Computed values

optB88-vdW//rev-vdW-DF2 gives AlClI2 adsorbed on Al-terminated θ-CuAl2(001) (remark: the same calculation in rev-vdW-DF2 missed its lab check) an adsorbate binding energy (negative = attractive) of -2.21 eV and a ΔE_form (ref. Al(s), HCl(g), HI(g), H2(g)) of -5.26 eV.

binary-encounter-Bethe (BEB) theory on Hartree-Fock orbitals with an ωB97M-V threshold predicts that gaseous Si(NMe2)2(OiPr) (name: bis(dimethylamido)(isopropoxo)silicon) (remark: not checked against measurements) has a peak electron-impact TICS of 27.5 Å² and an electron kinetic energy at the ionisation cross-section peak (E_peak) of 77 eV.

rev-vdW-DF2//r²SCAN+rVV10 gives the etch step (*Si)2(*SiF)SiF + CF2(g) → (*Si)2SiF-CF2-*SiF (CF2 inserting into the Si-Si dimer bond) on (100) silicon with a 2×1 dimer reconstruction and every dimer atom singly F-terminated (1.18 nm² cell) (remark: r2SCAN+rVV10 missed its lab check on barriers; a barrierless path may exist) an activation energy E_a with respect to the adsorbed reactant state of 0.19 eV, a ΔE_TS vs. isolated reactants of -0.08 eV, an activation energy of the reverse reaction of 2.41 eV and an overall energy barrier (largest rise from any state to a later one) of 0.19 eV.

r²SCAN ΔSCF on r²SCAN+rVV10 geometries predicts that an N atom (bonded to 2 C and Zr) of intact adsorbed Zr(NMe2)4 on bare Ru(0001) (coverage 0.99 per nm²) (remark: not checked against measurements; the hole is probably overscreened in this small cell; a charge-transfer final state, so the main line may lie higher) has a N 1s BE shift (adsorbate-free surface WF added, ref. N bonded to 2 C and Zr in TDMAZ gas) of 0.12 eV and a final-state (screening) part of the N 1s shift (relative to N bonded to 2 C and Zr in gaseous Zr(NMe2)4, after adding the adsorbate-free surface's work function) of -1.60 eV.

transition-state theory on rev-vdW-DF2//r²SCAN+rVV10 predicts that tricarbonyl(trimethylenemethane)ruthenium adsorbed on a full inhibitor layer of butylphosphonic acid (bound by BuPO3H2 + OH* → PC4H10O3* + H2O; 3.3 per nm²), less one molecule per cell, on OH-terminated amorphous HfO2 (6.7 OH nm⁻²) (1.19 nm² cell, gas at 10 Pa) (remark: not checked against measurements; one patch of a glass that a learned potential made; with estimated vibrations) has a log10 of the equilibrium fractional coverage of the molecular (non-dissociated) precursor state at 250 °C, ignoring its reactions of -6.1.

RPBE//r²SCAN+rVV10 predicts that the etch step (*N)2SiF2 + H2O(g) → (*N)SiF2(OH) + *NH (H2O breaking the Si-N back bond; once the site has reacted with 1 HF) on amorphous Si3N4 with 4.3 F and 4.3 NH per nm² (at a site where one Si atom starts bonded to F at 1.58, F at 1.58, N at 1.73, N at 1.74 Å, 1.16 nm² cell) (remark: not checked against measurements; one patch of a glass that a learned potential made; one site of one small amorphous model; the surface is metastable, as it has a lower form) has an energy of adsorption before the reaction step (negative if bound) of -0.16 eV and a ΔE_rxn (separated reactants → product, most favourable site found) of -0.99 eV.

RPBE on rescaled r²SCAN geometries predicts that O trapped at a vacancy of Al in Ru2Al3 [I4/mmm] (the lowest of the inequivalent Al sites) (remark: not checked against measurements) has a log₁₀(N_vac/N_host) for a trapped O fraction of 0.5 at T = 100 °C of -15.3, a log₁₀(N_vac/N_host) for a trapped O fraction of 0.5 at T = 400 °C of -8.8 and a log₁₀(N_vac/N_host) for a trapped O fraction of 0.5 at T = 800 °C of -5.7.

DFT (PBEsol) predicts that a 5-atom Ag cluster on Ta(110) (lowest form found, unreacted with the surface) (remark: the same calculation in r2SCAN+rVV10 missed its lab check) has an energy released per atom when isolated adatoms aggregate into the cluster (positive if exothermic) of 0.05 eV, a detachment energy of one atom to an isolated adatom of 0.08 eV, an excess energy per atom relative to the bulk metal of -0.32 eV, a mean adsorption energy per atom relative to free atoms (positive = exothermic) of 3.40 eV and a dissociation energy into adsorbed 3-atom and 2-atom clusters of 0.12 eV.

r²SCAN+rVV10 gives a free-standing (110) slab of tetragonal (P42/nmc) Hf0.5Zr0.5O2 with 6 cation layers (indexed on a 3.6 × 3.6 × 5.2 Å cell, Hf and Zr in alternate planes, with 2 × (O replaced by NH) on each face per 26 Å² cell) (remark: not checked against measurements; it may have no barrier to the lower form; only metastable) a mean bond length in cation plane 1 from each surface, averaged over both sides of 2.091 Å, a mean bond length in cation plane 2 from each surface, averaged over both sides of 2.151 Å and a mean bond length in cation plane 3 from each surface, averaged over both sides of 2.144 Å.

RPBE//rev-vdW-DF2 predicts that CH3CC on Ni-terminated δ-Ni2Si(100), axes b < a < c (remark: the same calculation in rev-vdW-DF2 missed its lab check) has a formation energy relative to CH4(g) and H2(g) of 4.31 eV.

HSE06 on r²SCAN geometries predicts that an O atom (bonded to 1 In, 1 Ga and 1 Zn at 1.85 to 2.07 Å) in amorphous InGaZnO4 cooled from the melt at 270 K/ps (defect-free, quenched sample 3) (remark: such values missed their lab check; a learned potential made the glass) has a ¹⁷O quadrupole coupling C_Q (eQV_zz/h) of 4.98 MHz.

ωB97M-V//ωB97X-D3(BJ) gives the gas-phase dissociation Rh(allyl)(CO)2 → Rh(CO)2 + allyl (remark: not checked against measurements) a BDE at 0 K of 3.25 eV.

r²SCAN+rVV10 gives a free-standing (101) slab of tetragonal (P42/nmc) ZrO2 with 5 cation layers (indexed on a 3.6 × 3.6 × 5.2 Å cell, at -1.5% biaxial strain, bare) (remark: not checked against measurements) a mean bond length in cation plane 1 from each surface, averaged over both sides of 2.166 Å, a mean bond length in cation plane 2 from each surface, averaged over both sides of 2.163 Å and a mean bond length in cation plane 3 from each surface, averaged over both sides of 2.162 Å.

DFT (PBEsol) gives randomly placed Si vacancies in TaSi2 [P6222] (12.2 per 100 lattice sites, or 18% of the Si sites) a Fermi-level DOS per atom of 0.43 states/(eV atom).

DFT (r2SCAN) predicts that Si_Rh-V_Rh pair in cubic Rh1 Si1 [P213, cubic] (remark: this method missed its lab check on diffusion in compounds) has an effective energy of formation of the defect at 300 °C, stoichiometric crystal of 4.99 eV.

r²SCAN+rVV10 gives one triplet O2 molecule in OH-containing amorphous SiO2 (OH/Si molar ratio 1/6, cell composition Si36O75H6) (at one cell's bottleneck, in a ring of 10 Si and 10 O atoms, centred 2.28 Å from the nearest atom of the undisturbed glass, closest contact O to O 2.58 Å, at the transition state) (remark: the glass is a bond-switching model; the search can miss sites where the gas takes an electron or reacts) a net molecular charge (Bader) of -0.03 e, an integrated spin density on the molecule divided by the free-molecule value of 0.99, a bond length r of the molecule of 1.224 Å, a Δr_max of the host atoms of 0.51 Å and a strain energy E_strain of the host glass of 0.17 eV.